r2SCAN+rVV10 run on amorphous SiO₂ with 4.1 OH/nm², band of the rock of CH3 bonded to C (mixed with the C-C stretch of CH3 bonded to C; the 2nd highest in wavenumber of 3 such; one mode per cell) at the reacting site after the step O-H* + SiMe3(OEt) → O-SiMe2(OEt)* + CH4, computational cell 1.5 nm² in area (remark: such values missed their lab check in r2SCAN+rVV10; one small patch, and a learned potential made the glass; the product may have lower forms) finished: band position (harmonic approximation) = 1115 cm^-1
r2SCAN+rVV10 run on clean Ir(111) surface, band of the up-and-down vibration of H bonded to three Ir (one mode per cell) at the reacting site before the step OMe* + H* → MeOH (earlier: MeOH dissociates at a bond to H), computational cell 1.0 nm² in area (remark: such values missed their lab check in r2SCAN+rVV10) finished: band position (harmonic approximation) = 1161 cm^-1, harmonic frequency with H replaced by D = 821 cm^-1
HSE06 at r2SCAN's lattice run on orthorhombic HfO₂ (Pca2₁), N_O-Si_Hf associate, charge +1, at a 3-fold site of O, C1 symmetry, local vibrational mode: the 3rd highest of 3 (remark: its lab check passed, but had no case like this; may lie within the host's longitudinal optical band) finished: harmonic wavenumber ν̃ = 839 cm^-1
r2SCAN+rVV10 run on hydroxylated α-Al₂O₃(0001) surface with 15.3 bridging OH groups per nm², band of the antisymmetric Hf-O stretch of O bonded to two Al and Hf (mixed with the bend of OH bonded to two Al; skeletal bend at Al bonded to six O; the lower in wavenumber of 2 such; one mode per cell) at the reacting site after the step O-H* + (O)2HfCl2* → (O)3HfCl* + HCl (earlier: HfCl4 binds at O-H and loses Cl as HCl, then the grafted group loses Cl as HCl to another O-H), computational cell 1.4 nm² in area (remark: such values missed their lab check in r2SCAN+rVV10; the product may have lower forms; less sure, as it couples to atoms that were held) finished: band position (harmonic approximation) = 759 cm^-1
r2SCAN+rVV10 run on amorphous InGaZnO₄ with 6.9 OH/nm², band of the symmetric C-H stretch of CH3 bonded to C (one mode per cell) at the reacting site before the step O-H* + O-ZnEt* → (O)2Zn* + C2H6 (earlier: ZnEt2 binds at O-H and loses Et as C2H6), computational cell 1.2 nm² in area (remark: such values missed their lab check in r2SCAN+rVV10; one small patch, and a learned potential made the glass) finished: band position (harmonic approximation) = 2990 cm^-1, ν_anh (Morse estimate) = 2857 cm^-1, harmonic frequency with H replaced by D = 2148 cm^-1
DFT-PBEsol run on Ru(0001) with a (2×2) O adlayer at quarter-monolayer coverage in hcp hollows, band of the symmetric W-F stretch of F bonded to W (one mode per cell) at the reacting site after the step WF6 → WF5* + F*, computational cell 1.0 nm² in area (remark: such values missed their lab check in r2SCAN+rVV10; the product may have lower forms) finished: band position (harmonic approximation) = 716 cm^-1
r2SCAN+rVV10 run on bare Mo(110), gain peak (mostly the rock of CH3 bonded to C; the lower in wavenumber of 2 such) in the infrared difference spectrum (after less before, reacting groups only, field normal to the surface, 20 cm-1 line width) of the step AlMe2(OiPr) → AlMe(OiPr)* + Me*, 1.1 nm² cell (remark: such values missed their lab check in r2SCAN+rVV10; the product may have lower forms) finished: band position (harmonic approximation) = 1107 cm^-1
r2SCAN+rVV10 run on hydroxylated hexagonal La₂O₃(0001) with 10.0 × 10¹⁴ OH per cm², band of the bend of OH bonded to three La (the highest in wavenumber of 3 such; one mode per cell) at the reacting site after the step O-HfCl3* + H2O → O-HfCl2(OH)* + HCl (earlier: HfCl4 binds at O-H and loses Cl as HCl), computational cell 1.2 nm² in area (remark: such values missed their lab check in r2SCAN+rVV10; one of several forms of this termination; the product may have lower forms) finished: band position (harmonic approximation) = 702 cm^-1, harmonic frequency with H replaced by D = 510 cm^-1